Calculated properties

| crystal | space group | system | functional | result |
|---|---|---|---|---|
| hexagonal TiO | P-62m | lead substitutional on titanium (PbTi) (6-fold site), doped with 16.7% lead | GGA-PBEsol | density of states within about 0.4 eV of the Fermi energy 0.368 states/eV per atom |
| (010)-oriented orthorhombic TiCoSi surface | Pnma | 5.5 Å thick film | GGA-PBEsol | surface energy 2.74 J/m^2 |
| (110)-oriented zincblende SnC surface | - | H-terminated 10.8 Å slab | HSE06@PBE | theoretical E_gap 2.40 eV |
| (010)-oriented monoclinic Ti3CN2 surface | C2/c | 4.5 Å thick film | GGA-PBEsol | E_vac − EF 3.89 eV |